DFT results

At the PET-OMat-S (machine-learned potential) level, Rb3NaMg4F12 [Im-3m] (+2.25% biaxial strain in the (111) plane, other dimensions held) shows an elastic strain energy of 6.473 meV per atom and an average in-plane stress (tensile positive) of 3.222 GPa.